Nd2Zr2O7 (Fd-3m) (temperature: 300) was studied in Boltzmann equation in r2SCAN, where its average lattice thermal conductivity at 300 K (r2SCAN) equals 1.76 W/(m K), its minimum over directions of the lattice thermal conductivity κ_l at 300 K from r2SCAN Boltzmann transport equals 1.76 W/(m K), its ratio of κ_L in the most conductive direction to that in the least conductive at 300 K (Boltzmann transport, r²SCAN) equals 1.00, its mean relative phonon linewidth at 300 K (r2SCAN) equals 7.4 % and its relative coherence contribution to the lattice thermal conductivity at 300 K (BTE, r2SCAN) equals 33.00 %. When it is measured, the thermal conductivity is 1.6 W/(m K).

Within Boltzmann equation in r2SCAN, cesium iodate (I4cm) (temperature: 300) is found to have an average lattice thermal conductivity at 300 K (r2SCAN) of 0.82 W/(m K), a minimum over directions of the lattice thermal conductivity κ_l at 300 K from r2SCAN Boltzmann transport of 0.81 W/(m K), a ratio of κ_L in the most conductive direction to that in the least conductive at 300 K (Boltzmann transport, r²SCAN) of 1.03, an average relative linewidth ⟨Γ/ω⟩ at 300 K from the r2SCAN phonon Boltzmann equation of 6.47 % and a relative coherence contribution to the lattice thermal conductivity at 300 K (BTE, r2SCAN) of 26.29 %.

CuAu-ordered Ga0.5Al0.5As (temperature: 300) was studied in Boltzmann equation in r2SCAN, where its average lattice thermal conductivity at 300 K (r2SCAN) equals 43.4 W/(m K), its minimum over directions of the lattice thermal conductivity κ_l at 300 K from r2SCAN Boltzmann transport equals 38.89 W/(m K), its ratio of κ_L in the most conductive direction to that in the least conductive at 300 K (Boltzmann transport, r²SCAN) equals 1.17, its average relative linewidth ⟨Γ/ω⟩ at 300 K from the r2SCAN phonon Boltzmann equation equals 0.30 % and its relative coherence contribution to the lattice thermal conductivity at 300 K (BTE, r2SCAN) equals 0.00 %. Experiment gives Ga0.5Al0.5As (alloy, F-43m) a thermal conductivity of 11 W/(m K) (alloy).

Dy3O4F (R-3m) (temperature: 300) was studied in Boltzmann equation in r2SCAN, where its average lattice thermal conductivity at 300 K (r2SCAN) equals 3.6 W/(m K), its minimum over directions of the lattice thermal conductivity κ_l at 300 K from r2SCAN Boltzmann transport equals 2.77 W/(m K), its ratio of κ_L in the most conductive direction to that in the least conductive at 300 K (Boltzmann transport, r²SCAN) equals 1.45, its mean relative phonon linewidth at 300 K (r2SCAN) equals 3.2 % and its relative coherence contribution to the lattice thermal conductivity at 300 K (BTE, r2SCAN) equals 12.96 %.

Within Boltzmann equation in r2SCAN, ordered Mg0.25Zn0.75S (P-43m) (temperature: 300) is found to have an average lattice thermal conductivity at 300 K (r2SCAN) of 19.1 W/(m K), a minimum over directions of the lattice thermal conductivity κ_l at 300 K from r2SCAN Boltzmann transport of 19.12 W/(m K), a ratio of κ_L in the most conductive direction to that in the least conductive at 300 K (Boltzmann transport, r²SCAN) of 1.00, an average relative linewidth ⟨Γ/ω⟩ at 300 K from the r2SCAN phonon Boltzmann equation of 1.33 % and a relative coherence contribution to the lattice thermal conductivity at 300 K (BTE, r2SCAN) of 1.22 %.

Within Boltzmann equation in r2SCAN, Cs4RbSiBiAs2 (P21/m) (temperature: 300) is found to have an average lattice thermal conductivity at 300 K (r2SCAN) of 0.23 W/(m K), a minimum over directions of the lattice thermal conductivity κ_l at 300 K from r2SCAN Boltzmann transport of 0.16 W/(m K), a ratio of κ_L in the most conductive direction to that in the least conductive at 300 K (Boltzmann transport, r²SCAN) of 1.82, an average relative linewidth ⟨Γ/ω⟩ at 300 K from the r2SCAN phonon Boltzmann equation of 5.67 % and a relative coherence contribution to the lattice thermal conductivity at 300 K (BTE, r2SCAN) of 40.63 %.

In2P3N7 (P-421m) (temperature: 300) was studied in Boltzmann equation in r2SCAN, where its average lattice thermal conductivity at 300 K (r2SCAN) equals 2.5 W/(m K), its minimum over directions of the lattice thermal conductivity κ_l at 300 K from r2SCAN Boltzmann transport equals 1.49 W/(m K), its ratio of κ_L in the most conductive direction to that in the least conductive at 300 K (Boltzmann transport, r²SCAN) equals 2.02, its average relative linewidth ⟨Γ/ω⟩ at 300 K from the r2SCAN phonon Boltzmann equation equals 3.86 % and its relative coherence contribution to the lattice thermal conductivity at 300 K (BTE, r2SCAN) equals 30.01 %.

magnesium oxide (Fm-3m) (temperature: 300) was studied in Boltzmann equation in r2SCAN, where its average lattice thermal conductivity at 300 K (r2SCAN) equals 58.2 W/(m K), its minimum over directions of the lattice thermal conductivity κ_l at 300 K from r2SCAN Boltzmann transport equals 58.23 W/(m K), its ratio of κ_L in the most conductive direction to that in the least conductive at 300 K (Boltzmann transport, r²SCAN) equals 1.00, its average relative linewidth ⟨Γ/ω⟩ at 300 K from the r2SCAN phonon Boltzmann equation equals 0.72 % and its relative coherence contribution to the lattice thermal conductivity at 300 K (BTE, r2SCAN) equals 0.40 %. Measurements on it find a thermal conductivity of 37 W/(m K) (ceramic, 300 K).